Calculated properties

At the r2SCAN on r2SCAN+rVV10 geometries level, the reaction W-O + HF → W-F + H-O of one molecule with one W-O bond in amorphous-phase WO3 (typical-bond average, N = 3) (remark: barely checked against measurements; a learned potential made the glass; its cells are open ones, with large voids; probably about 0.2 eV too low, to judge by coupled cluster on molecules; the search is unsure in glasses with a metal; at some sites the attacked bond doesn't fully break) shows a transition-state energy relative to the gas-phase molecule and pristine glass of 0.65 eV.
At the r2SCAN on r2SCAN+rVV10 geometries level, the reaction Si-O + HBr → Si-Br + H-O of one molecule with one Si-O bond in amorphous-phase Si4O5N2 (minimum over the sampled bonds of this type) (remark: barely checked against measurements; a learned potential made the glass; probably about 0.2 eV too low, to judge by coupled cluster on molecules) shows a transition-state energy relative to the gas-phase molecule and pristine glass of 0.28 eV.
According to PBE0-D3(BJ) on r2SCAN+rVV10 geometries, the reaction Al-O + CH3OH → Al-OCH3 + H-O of one molecule with one Al-O bond in amorphous-phase LaAlO3 (for one 1.81 Å bond taken as typical, with O (coordinated to 2 Al and 2 La, at 94°, 97° and 158° to the bond) displaced from the attacked Al (4-fold coordinated by O)) (remark: barely checked against measurements; a learned potential made the glass; other bonds change too; probably about 0.2 eV too low, to judge by coupled cluster on molecules; the search is unsure in glasses with a metal; the attacked bond doesn't fully break) has a transition-state energy relative to the gas-phase molecule and pristine glass of 2.66 eV.
According to PBE0-D3(BJ) on r2SCAN+rVV10 geometries, the reaction Si-Si + H2 → Si-H + H-Si of one molecule with one Si-Si bond in glassy SiO_x at x = 1.75 (Si40O70 structural model) (at one 2.33 Å bond picked for a low transition state and as typical, with the attacked Si bonded to 3 O and 1 Si, and the leaving Si to 2 O and 2 Si at angles of 103°, 113° and 114° to the bond) (remark: barely checked against measurements; the glass is a bond-switching model; other bonds change too; probably about 0.2 eV too low, to judge by coupled cluster on molecules) has a transition-state energy relative to the gas-phase molecule and pristine glass of 2.30 eV and a barrier height from the molecule's lowest-energy configuration adjacent to the bond of 2.42 eV.
At the HSE06-D3(BJ)//r2SCAN+rVV10 level, the etch step (*Si)2(*SiCl)SiCl + Cl(g) → (*Si)(*SiCl)SiCl2 + *Si• (Cl• breaking the Si-Si back bond; biaxially strained by +2%) on Si(100)-(2×1), with one Cl on each dimer atom (1.23 nm² cell) (remark: this method missed its lab check on barriers; a barrierless path may exist; semilocal DFT tends to lower or remove radicals' barriers; the saddle may be that of another motion; without the halogen atom's spin-orbit coupling) shows a transition-state energy vs. reactants at infinite separation of -0.19 eV.
According to rev-vdW-DF2 on r2SCAN+rVV10 geometries, the reaction Se-Se + HCl → Se-Cl + H-Se of one molecule with one Se-Se bond in amorphous-phase GeSe2 (at one 2.44 Å bond picked as typical, with the attacked Se bonded to 1 Ge and 1 Se, and the leaving Se to 1 Ge and 1 Se at an angle of 93° to the bond) (remark: barely checked against measurements; a learned potential made the glass; other bonds change too; probably about 0.2 eV too low, to judge by coupled cluster on molecules; the gap nearly closes, so one determinant may be unreliable) has a transition-state energy relative to the gas-phase molecule and pristine glass of 1.37 eV and a barrier height from the molecule's lowest-energy configuration adjacent to the bond of 1.86 eV.
At the PBE0-D3(BJ) on r2SCAN+rVV10 geometries level, the reaction Ge-Ge + H2O → Ge-OH + H-Ge of one molecule with one Ge-Ge bond in amorphous-phase GeSe (scission of a representative 2.56 Å Ge–Ge bond, attacked end attached to 1 Se and 2 Ge, leaving end to 1 Se and 3 Ge at 98°, 128° and 132° relative to the scissile bond) (remark: barely checked against measurements; a learned potential made the glass; probably about 0.2 eV too low, to judge by coupled cluster on molecules; the attacked bond doesn't fully break; includes a lasting rearrangement of the glass) shows a transition-state energy relative to the gas-phase molecule and pristine glass of 1.85 eV.
At the ωB97M-V//r2SCAN+rVV10 level, the reaction O-H* + Co(iPr-amd)2 → O-Co(iPr-amd)* + HiPr-amd (first ligand exchange; iPr-amd = N,N'-diisopropylacetamidinato) on hydroxylated α-cristobalite SiO2(101) with 4.9 single silanols per nm² (periodic surface cell, 1.63 nm²) (remark: r2SCAN+rVV10 missed its lab check on barriers; a spin crossing wasn't calculated) shows a saddle-point energy relative to the separated reactants of -1.12 eV, a ΔE‡_rev (adsorbed products) of 0.94 eV and an energetic span δE, max(E_j − E_i) with state j after state i, desorption included of 1.45 eV.